crystal	symmetry	system	experimental value	method	remark	result
two-terminal structure with hcp Ru(0001) leads joined by a B1-phase ZrN(001) film of 4 atomic planes	-	stacking sequence from the bottom, 5:3:5 surface-cell match, coherency strain at most 1.4%, relative azimuthal rotation of close-packed rows between neighbours 14° then 14°	-	DFT (PBEsol)	the same calculation in r2SCAN missed its lab check; an idealized interface	work of adhesion between the ZrN and the upper Ru 2.44 J m-2
Ti	P63/mmc	(0001) surface, unreconstructed	Ti (hcp, P63/mmc): work function 4.45 eV ((0001) face)	LDA on rescaled PBEsol geometries	not checked against measurements	workfunction 4.66 eV
two-atom system of uncharged F and La in free space	-	lowest-lying state found, unrestricted orbitals	-	scalar-relativistic MP2	unlike r2SCAN's	net number of unpaired spins at a separation of 0.7 Å 0.00; net number of unpaired spins at a separation of 1 Å 0.00; net number of unpaired spins at a separation of 1.1 Å 0.00
amorphous SiO2 with 4.1 OH per nm²	-	band of the symmetric C-H stretch of CH3 bonded to N (4 modes per cell) at the reacting site before the step O-H* + O-Hf(C5H5)(NMe2)2* → (O)2Hf(C5H5)(NMe2)* + HNMe2 (earlier: HfCp(NMe2)3 binds at O-H and loses NMe2 as HNMe2), 1.5 nm² cell	-	rev-vdW-DF2	not checked against measurements; one small patch, and a learned potential made the glass	absolute IR intensity A per cell (E-field perpendicular to the surface) 340 km/mol
Ta5N6	P6_3/mcm	Al replacing N	-	RPBE on r2SCAN geometries	not checked against measurements	heat of solution of aluminum (references: bulk Al, N2) 2.55 eV
Hf substituting for Zr at the 180° domain wall on (100) in ferroelectric orthorhombic (Pca2_1) Hf0.5Zr0.5O2	-	with the tetragonal pattern reversed and the polar layers in register, cations ordered in planes that alternate along c, charge 0, defect at (0.5, 0, 0.5) of the non-polar parent's cell, one defect per 51 Å² of wall	-	r2SCAN on r2SCAN+rVV10 geometries	not checked against measurements	trapping energy of the defect at the domain wall, positive if attractive 0.004 eV; absolute energy difference between the two domains 0.001 eV
oxygen interstitial (O_i) in a-In-Ga-Zn-O with In:Ga:Zn = 4:2:3	-	at a site where it rests at charge 0 as a peroxide ion, with O bonded to In at 2.12 Å, In at 2.20 Å, In at 2.55 Å, and O bonded to Zn at 1.94 Å, In at 2.18 Å, Ga at 2.23 Å	-	DD-PBE0	a learned potential made the glass; not checked against measurements, and a related check on crystals missed; one site in one model; includes a lasting rearrangement of the glass	(0/2-) transition level below the conduction band 1.19 eV; (0/2-) transition level above the valence band 2.03 eV
Br2 adsorbed on bare TiN(100)	-	coverage 0.86 per nm², reacted: split into 2 × Br (on Ti), 1 Br-Br bond opened	-	rev-vdW-DF2	-	d_min(Br_ads-Ti_surf) 2.51 Å
thermal ALD of ruthenium on Ru(0001) with RuCl4 as the precursor and 1,3-cyclohexadiene as the co-reactant	-	doses: 10 Pa for 2 s then 100 Pa for 10 s, with 5 s purges, chd: 1,3-cyclohexadiene	-	a mean-field microkinetic model on r2SCAN+rVV10//rev-vdW-DF2 (worse than guessing on published processes)	this model missed its lab check; the precursor may be bound too weakly, as this method favours another spin; no growth of Ru; that may be false, as this functional puts deposition too far uphill	net per-cycle Ru growth at 100 °C 0.00 atoms/nm²; net per-cycle Ru growth at 200 °C 0.00 atoms/nm²
clean Si(001)-2×1, strained by −3.0% in its plane	-	reaction Al (adatom) + Si (top layer) → Al (top layer) + Si (adatom) (incorporation of an adatom), 2.22 nm² cell	-	RPBE//r2SCAN+rVV10	not checked against measurements; includes a rearrangement of the surface	incorporation energy (negative if favorable) 0.04 eV
borophosphosilicate glass with three B and two P to 14 Si	-	-	-	HSE06 on r2SCAN+rVV10 cells	the glass is a bond-switching model	calculated HOMO-LUMO gap, band tails counted 7.01 eV
one Mo atom on free-standing monolayer 1H-MoSe2 with one Mo vacancy	-	-	-	HSE06+rVV10 on r2SCAN+rVV10 geometries	not checked against measurements; leaving the opening costs more	energy barrier for passing through the monolayer from its lowest-energy site 8.00 eV
RhSi	Pnma	Si randomly substituted for Rh, Rh-site fraction 24%, overall site fraction 12.0/100	-	r2SCAN on PBEsol geometries	a cell changed shape, which a film might not allow	estimated relative weight of Si states in the Fermi-level PDOS 27 %; estimated relative weight of Rh states in the Fermi-level PDOS 73 %
reaction Rh(C2H4)(Cp)* → Rh(C2H4)* + (Cp)* on Rh(111)	-	-	-	RPBE//rev-vdW-DF2	this method puts whole depositions too far uphill	energy of reaction with all species adsorbed separately -0.72 eV
the aqueous cleavage of the Al-O bond of Al(OH)2(H2O)-OSi(OH)3 (a cluster model of a silicate of Al) by HF	-	3 further explicit waters, etchant at 1 mol/L, a path on which the metal first binds the new group	-	DLPNO-CCSD(T)/CBS//B3LYP-D4 plus ωB97M-V/SMD solvation	this method missed its lab check; the metal has fewer neighbors than in many solids, so may react far more easily than its film; the metal may hold too few waters; ωB97M-V's barriers on metals are below measured ones; forms with a further bridge, which can be much lower, were left out	ΔG‡(25 °C, largest rise from reactants or any earlier minimum) 46.3 kJ mol⁻¹; log10 of the Eyring rate constant per bond (s⁻¹) at 25 °C and 1 M etchant 4.7
α-Al2O3	-	Hf replacing Al, global-minimum configuration found for each charge state	-	hybrid DFT (HSE06)	not checked against measurements	V_rel (q = 0) 11.3 Å³